First-principles data

wurtzite AlN with Zn on 12.5% of the cation sites and Hf on 12.5% of the cation sites, stress-free, one quasi-random Al36Zn6Hf6N48 cell | LDA (remark: the same calculation in r2SCAN+rVV10 missed its lab check) | electromechanical coupling factor kt²: 15.8 %
gas-phase reaction Te(SH)$_2$⁻ → Te(SH) + SH⁻ | ωB97M-V//ωB97X-D3(BJ) (remark: not checked against measurements) | ΔE of dissociation at 0 K: 1.26 eV
aqueous conversion of [Cd(C2H4O7P2)(H2O)4]²⁻ (distorted octahedral, singlet, ligand bound by 2 phosphoryl O, protonated at alcohol O) to [Cd(C2H5O7P2)(OH)(H2O)2]²⁻ (trigonal bipyramidal, singlet, ligand bound by 2 phosphoryl O, protonated at alcohol O and phosphoryl O), balanced by liquid water; ligand, in any protonation state: 1-hydroxyethane-1,1-diphosphonate | ωB97M-V/SMD//B3LYP-D4 with no outer waters (remark: not checked against measurements) | Gibbs energy change under standard-state conditions at 25 °C: 2.2 kJ mol⁻¹
short-circuited MoSi$_2$(110)/wurtzite AlN(0001)/MoSi$_2$(110) capacitor, 8 cation planes thick, tetragonal MoSi2 strained to fit the film, abrupt single-domain model | r2SCAN+rVV10 (remark: the same calculation in HSE06 missed its lab check; an electrode reconstructed) | n-type Schottky barrier with polarisation pointing away from the interface: 2.79 eV | E$_C$ − E$_F$ at the interface that the polarisation points towards: 2.72 eV | hole barrier Φ$_h$ at the interface with negative bound polarization charge: 2.13 eV | Φ$_p$ (P pointing toward the interface): 2.21 eV
gas-phase In(SH)$_2$ fragmentation yielding In(SH) and SH | B2GP-PLYP-D3(BJ)//ωB97X-D3(BJ) (remark: not checked against measurements) | BDE(0 K): 1.33 eV
wurtzite Al$_{0.75}$Sc$_{0.25}$N with Be on 2.08% of the cation sites and O on 2.08% of the anion sites, stress-free, one quasi-random Al35Sc12BeN47O cell | r2SCAN+rVV10 | average Bader charge of Al: 2.50 e | average Bader charge of Sc: 1.89 e | average Bader charge of Be: 1.73 e | average Bader charge of N: -2.34 e | average Bader charge of O: -1.66 e
Mo(HN(CH3)2)(N(CH3)2)N adsorbed on Mo/N-terminated β-Mo2N(001) | RPBE//rev-vdW-DF2 (remark: the same calculation in rev-vdW-DF2 missed its lab check) | reaction energy to form it from solid molybdenum and gaseous CH$_4$, NH$_3$ and H$_2$: 4.73 eV
gas-phase reaction MgCpF → MgCp + F | PBE0-D3(BJ) | Mg-F bond distance to the departing ligand in the reactant complex: 1.758 Å | total Mayer-Wiberg bond order to the leaving ligand: 0.26 | relaxed force constant of the bond that breaks: 320 N/m | Bader fragment charge of the leaving ligand before dissociation: -0.90 e | bond snapping energy (electronic, unrelaxed fragments): 574 kJ mol⁻¹
H⁻ formation from gaseous ZrH$_2$Cl$_2$ by electron-induced ion-pair dissociation, leaving ZrHCl$_2$⁺ | r2SCAN-D4//ωB97X-D3(BJ) (remark: not checked against measurements) | thermochemical threshold E$_{th}$(0 K): 9.83 eV
low-density amorphous structure of InGaZnO$_4$ at 5.24 grams per cubic centimetre, O atom (bonded to 1 In, 1 Ga and 1 Zn; 2.49 Å from the defect) at an O vacancy (charge 0; the missing O was bonded to 1 In, 1 Ga and 1 Zn; nearest metals Zn at 1.7 Å, In at 1.7 Å, Ga at 2.8 Å, In at 3.1 Å and Ga at 3.3 Å) | r²SCAN (remark: such values missed their lab check; a learned potential made the glass) | C_Q(¹⁷O): 3.49 MHz | electric field gradient asymmetry parameter: 0.24
surface reaction BH$_2$OCH(CH$_2$N(CH$_3$)$_2$)(CH$_3$)(ads) → dmap(ads) + BH$_2$(ads) on Ni(111), dmap: 1-dimethylamino-2-propoxide | optB88-vdW//rev-vdW-DF2 (remark: the same calculation in rev-vdW-DF2 missed its lab check) | E$_{TS}$ − E$_{IS}$, with the adsorbed reactant as initial state: 1.02 eV | E$_{TS}$ relative to the gas-phase reactant: -0.70 eV
gaseous GeCl2(SMe2), name: dichloro(dimethyl sulfide)germanium | r2SCAN-D4//ωB97X-D3(BJ) (remark: not checked against measurements) | VIE: 8.67 eV | adiabatic ionization energy (AIE): 8.21 eV | AEA (anion consists of loosely bound fragments): 0.98 eV | VDE (fragmented anion, loosely held together): 2.02 eV
O vacancy at the 180° domain wall on (010) in polar orthorhombic (Pca2₁) HfO$_2$, with the tetragonal pattern reversed and the polar layers in register, which is locally Pbca, charge 0, defect at (0.25, 0.25, 0.25) of the non-polar parent's cell, 4-fold O site, one defect per 53 Å² of wall | r2SCAN on r2SCAN+rVV10 geometries (remark: not checked against measurements) | defect–domain-wall binding energy (positive = attractive): 0.006 eV | absolute value of the defect energy difference between the two domains: 0.001 eV
nickel disilicide (Fm$\bar{3}$m, cubic), cleavage on the (111) plane, fluorite-type structure, cut between atomic planes 1.55 Å apart, with Si outermost on both sides | r²SCAN | decohesion energy without relaxation at a separation of 1.05 Å beyond the equilibrium interplanar spacing: 1.828 J/m2 | decohesion energy without relaxation at a separation of 1.4 Å beyond the equilibrium interplanar spacing: 2.058 J/m2 | decohesion energy without relaxation at a separation of 1.9 Å beyond the equilibrium interplanar spacing: 2.231 J/m2 | decohesion energy without relaxation at a separation of 2.6 Å beyond the equilibrium interplanar spacing: 2.340 J/m2 | decohesion energy without relaxation at a separation of 3.6 Å beyond the equilibrium interplanar spacing: 2.404 J/m2 | decohesion energy for complete rigid separation: 2.433 J/m2
hcp-Ru(0001)/fcc-Ir(111) heterointerface, listed from the bottom up, strained by up to 0.3%, close-packed rows parallel | PBEsol + Landauer transport (remark: the same calculation in r2SCAN missed its lab check; an idealized interface) | resistance-area product: 0.305 fΩ m² | ⟨R⟩ for electrons impinging from the bottom Ru lead: 30.4 % | 1 − T̄ for electrons incident from the upper Ir (T̄ = mean transmission probability): 39.6 % | ballistic Landauer conductance per unit area: 1.147 ×10¹⁵ S/m²
dissociation of CuF$_2$⁻ into CuF⁻ and F in the gas phase | ωB97M-V//ωB97X-D3(BJ) (remark: not checked against measurements) | ΔE of dissociation at 0 K: 5.90 eV